Simulation summary

Compound & Space group & System & Theory & Remark & Surface energy [J/m²] & expt. \\
\hline
Ca3SnH2 & Cmcm & (110) surface, 13.8 Å film & PET-OMat-S (machine-learned potential) & - & 0.62 & - \\
orthorhombic hafnium titanium nitride HfTiN(100) surface & Cmmm, no. 65 & film 10.4 angstroms in thickness & DFT (PBEsol) & - & 2.30 & - \\
Rh & Fm-3m & (111) surface, 10.9 Å film & rSCAN & doubtful: it includes the strain energy of another functional's geometry & 2.21 & - \\
monoclinic manganese niobium silicide MnNbSi2(001) surface & P21, no. 4 & film 9.5 angstroms in thickness & MACE-MPA-0 (machine-learned potential) & - & 2.13 & - \\
w-BN & P63mc & (11-20) surface, 3.8 Å film & DFT (PBE) & - & 2.45 & - \\
rhombohedral lithium magnesium mercury germanide Li4MgHg2Ge(11-20) surface & R3m, no. 160 & film 4.6 angstroms in thickness & PET-MAD-S 1.6 (machine-learned potential) & - & 0.61 & - \\
ZnAs & Pbca & (001) surface, 11.5 Å film & rev-vdW-DF2 & doubtful: it includes the strain energy of another functional's geometry & 0.59 & - \\
rhombohedral BrKPTi(11-20) surface & R3m, no. 160 & film 5.7 angstroms in thickness & PET-OMat-S (machine-learned potential) & doubtful: the cells may differ in a second way, such as a distortion that only some of them made, so their differences needn't come from the stated change & 0.17 & - \\
rhombohedral AlBiInSb(11-20) surface & R3m, no. 160 & film 6.9 angstroms in thickness & PBE+D3(BJ) & - & 0.59 & - \\
chalcopyrite AgGaSe2 & I-42d & (110) surface, 8.4 Å film & vdW-DF-C09 & - & 0.46 & - \\
trigonal Mg2STe(11-20) surface & P3m1, no. 156 & film 8.6 angstroms in thickness & DFT-LDA & doubtful: it includes the strain energy of another functional's geometry & 0.46 & - \\
rhombohedral ruthenium iridium silicide RuIrSi4(11-20) surface & R-3m, no. 166 & film 3.8 angstroms in thickness & DFT-LDA & doubtful: it includes the strain energy of another functional's geometry & 1.76 & - \\
Hf3TiCN3 & P4mm & (110) surface, 4.5 Å film & PET-OMAD-S (machine-learned potential) & - & 1.55 & - \\
L10 PdPt & P4/mmm & (101) surface, 11.2 Å film & DFT (PBE) & doubtful: it includes the strain energy of another functional's geometry & 1.35 & - \\
monoclinic nickel gallium antimonide Ni3Ga2Sb2(001) surface & C2/m, no. 12 & film 15.4 angstroms in thickness & DFT-LDA & doubtful: it includes the strain energy of another functional's geometry & 0.78 & - \\
Ta2Si & I4/mcm & (100) surface, 9.2 Å film & DFT (PBE) & doubtful: it includes the strain energy of another functional's geometry & 3.14 & - \\
cubic nickel sulfide NiS(001) surface & Fm-3m, no. 225 & film 14.0 angstroms in thickness & DFT (PBE) & doubtful: it includes the strain energy of another functional's geometry & -0.13 & - \\
zinc-blende GaP & F-43m & (110) surface, 3.8 Å film & PBE+D3(BJ) & - & 0.82 & surface energy = 0.94 J/m² ((110) face, fracture energy, fracture experiments) \\
MnP-type GePt(100) surface & Pnma, no. 62 & film 8.7 angstroms in thickness & MACE-MPA-0 (machine-learned potential) & - & 1.23 & - \\
InGa2PAs2 & Imm2 & (100) surface, 8.1 Å film & WC & doubtful: it includes the strain energy of another functional's geometry & 0.67 & - \\
monoclinic indium gallium arsenide In3Ga2As5(11-20) surface & Cm, no. 8 & film 6.3 angstroms in thickness & WC & doubtful: it includes the strain energy of another functional's geometry & 0.60 & - \\
monoclinic Au-Al compound AuAl(010) surface & P21/m, no. 11 & film 5.2 angstroms in thickness & DFT (PBEsol) & doubtful: it includes the strain energy of another functional's geometry & 1.16 & - \\
TaW6 & C2/m & (001) surface, 7.0 Å film & SevenNet-0 (machine-learned potential) & - & 4.20 & - \\
rock salt NTi(001) surface & - & film 12.7 angstroms in thickness & r2SCAN meta-GGA & doubtful: it includes the strain energy of another functional's geometry & 1.47 & - \\